Calculations on LiS2Y (I41/amd) with B1WC yield a calculated band gap Eg of 2.91 eV.

With AM05, we obtain for Bi2K2MgSr (P-4m2) an average volume per atom of 39.0 Å^3/atom.

With optPBE-vdW, we obtain for CuNiSi4 (R-3m) a density of states within about 0.2 eV of the Fermi energy of 0.313 states/eV per atom.

Calculations on BiInS6Sb2 (Imm2) with HSE06 hybrid DFT yield an E_form of 0.05 eV per atom.

With r2SCAN meta-GGA, we obtain for Ge2IrRhSr (I-4m2) a 300 K lattice-scattering resistivity in the basal plane of 23.64 uOhm cm, a c-axis electron-phonon resistivity at 300 K of 10.91 uOhm cm, an electron-phonon coupling strength λ of 0.222 and an electron MFP at 300 K of 13.69 nm.

Calculations on C4Hf3Nb (Pm-3m) with DFT-LDA yield an E_form of -0.94 eV per atom.

With HSEsol, we obtain for Br2IRb (R-3m) a calculated min. direct gap of 3.209 eV, a hole effective mass (harmonic mean over directions) of 1.213 m₀, a GH of 4.09 GPa, a VRH Young's modulus of 10.88 GPa, an elastic tensor component C11 of 17.15 GPa and an elastic tensor component C12 of 10.12 GPa.

With revTPSS, we obtain for CSiZr2 (P63/mmc) (remark: doubtful: it includes the strain energy of another functional's geometry) an E_form of -0.92 eV per atom.

Calculations on AlBa2Cu (R3m) with PET-OMat-S (machine-learned potential) yield a frequency of the lowest Γ-point optical mode (negative values denote imaginary frequencies) of 31.86 cm^-1.

With WC, we obtain for W5Pt (Cmmm) an average volume per atom of 15.8 Å^3/atom.

With DFT (PBEsol), we obtain for CuSc3Si2Zn3 (P-62m) an average volume per atom of 15.8 Å^3/atom.

Calculations on HfV3N4 (I4/mmm) with GFN1-xTB (tight binding) yield a frequency of the lowest Γ-point optical mode (negative values denote imaginary frequencies) of 48.49 cm^-1.

With MACE-MPA-0+D3(BJ) (machine-learned potential), we obtain for Ba3Se5Ti (I4/mcm) an E_form of -1.78 eV per atom.

Calculations on InPd9Sn2 (P-3m1) with DFT (PBEsol) yield an E_form of -0.51 eV per atom.

Calculations on RhAsS (P213) with PET-OMAD-S+D3(BJ) (machine-learned potential) yield an E_form of -0.78 eV per atom.

With PET-OMAD-S (machine-learned potential), we obtain for As3Ge2Mg2P (C2) a GH of 25.64 GPa, a VRH Young's modulus of 66.95 GPa, a highest phonon frequency at q = 0 for the cell used in the calculation of 354.6 cm^-1, a mixing enthalpy with respect to I-42d MgGeP2 and I-42d MgGeAs2 of 1.157 meV atom⁻¹, a VRH Poisson's ratio of 0.306 and a vL (polycrystal) of 4.844 km s⁻¹.